Computed values

| crystal | symmetry | theory | average electron effective mass (G0W0) [m0] |
|---|---|---|---|
| ordered ZnTe₀.₈Se₀.₂ | P3m1 | G₀W₀@r²SCAN, with spin-orbit coupling where it matters, averaged at 300 K, over all directions | 0.241 |
| Ba1 O6 Sn1 Sr1 Zr1 | F4̄3m | G₀W₀@r²SCAN, with spin-orbit coupling where it matters, averaged at 300 K, over all directions | 0.352 |
| Ag2 Cd1 Se2 Si1 Te2 | C2 | G₀W₀@r²SCAN, with spin-orbit coupling where it matters, averaged at 300 K, over all directions | 0.129 |
| Ag3SbSe4 | Pmn21 | G₀W₀@r²SCAN, with spin-orbit coupling where it matters, averaged at 300 K, over all directions | 0.162 |
| O5 Ta1 V1 | Pnma | G₀W₀@r²SCAN, with spin-orbit coupling where it matters, averaged at 300 K, over all directions | 0.81 |